Substitutional palladium on the aluminum site in AlN (charge 0, spin 3/2, about C3v symmetry, nucleus: Pd with 4 N at 2.08 to 2.10 Å, part of the defect and with the most spin) was studied in DD-PBE0 on HSE06 geometries (remark: transition-metal guests' couplings missed their lab check; the orbital term is left out, and may be large), where its anisotropic hyperfine parameter b for ¹⁰⁵Pd (A∥ = a + 2b) equals 1.47 MHz.